First-principles data

Formula & Symmetry & Case & Method & Result \\
\hline
GeSi$_5$C$_6$ & P$\bar{4}$m2, tetragonal & - & DFT (PBEsol) & min. optical phonon freq. at Γ (imag. as negative) 163.9 cm^-1; Tr(κ$_L$)/3 at 300 K 189.4 W/mK; κ$_{lat}$ ⊥ c at 300 K 231.2 W/mK; mean κ$_{lat}$ of the monoisotopic crystal at T = 300 K 241.6 W/mK \\
Rb$_2$AuCl & Cmcm, orthorhombic & - & r2SCAN meta-GGA & min. optical phonon freq. at Γ (imag. as negative) 23.48 cm^-1 \\
WNbC$_2$ & R3m, rhombohedral & - & PET-OMat-S (machine-learned potential) & min. optical phonon freq. at Γ (imag. as negative) 144.3 cm^-1 \\
Nb$_4$C$_3$N & P4/mmm, tetragonal & - & PET-MAD-S 1.6 (machine-learned potential) & min. optical phonon freq. at Γ (imag. as negative) 58.89 cm^-1 \\
W$_2$Co$_3$Al & Cmmm, orthorhombic & -3.6% biaxial strain in the (001) plane & r2SCAN meta-GGA & min. optical phonon freq. at Γ (imag. as negative) 47.22 cm^-1 \\
CuNi$_2$InSb & P3m1, trigonal & - & DFT (PBEsol) & min. optical phonon freq. at Γ (imag. as negative) 94.24 cm^-1; phonon-limited in-plane resistivity ρ$_{ab}$ at 300 K 8.236 μΩ-cm; ρ$_c$ (phonon-limited, 300 K) 22.69 μΩ-cm; electron-phonon mass enhancement parameter λ 0.212; electronic mean free path ℓ at 300 K 12.84 nm \\
Ru4CoAl5 & P4/mmm & - & DFT (PBEsol) & min. optical phonon freq. at Γ (imag. as negative) 87.43 cm^-1; phonon-limited in-plane resistivity ρ$_{ab}$ at 300 K 8.261 μΩ-cm; ρ$_c$ (phonon-limited, 300 K) 14.07 μΩ-cm; electron-phonon mass enhancement parameter λ 0.307; electronic mean free path ℓ at 300 K 8.675 nm \\
monoclinic Cd2Pb2SSeTe2 & Pm & - & DFT-LDA & min. optical phonon freq. at Γ (imag. as negative) 30.49 cm^-1 \\
MgCd$_2$STe$_2$ & P3m1, trigonal & - & DFT (PBEsol) & min. optical phonon freq. at Γ (imag. as negative) 26.40 cm^-1 \\
Cs$_3$TaSe$_2$Po$_2$ & Fmm2, orthorhombic & - & DFT (PBEsol) & min. optical phonon freq. at Γ (imag. as negative) 26.07 cm^-1; average high-frequency dielectric constant 4.603; long-wavelength index of refraction (isotropic average) 2.146 \\
Ba$_2$SrAs$_2$ & P$\bar{3}$m1, trigonal & +1.5% biaxial strain in the (0001) plane & HSE06 hybrid DFT & min. optical phonon freq. at Γ (imag. as negative) 71.46 cm^-1 \\
Ag$_2$Al$_2$Se$_2$TeS & P1, triclinic & at 2 GPa & r2SCAN meta-GGA & min. optical phonon freq. at Γ (imag. as negative) 35.75 cm^-1; average high-frequency dielectric constant 6.441; long-wavelength index of refraction (isotropic average) 2.538 \\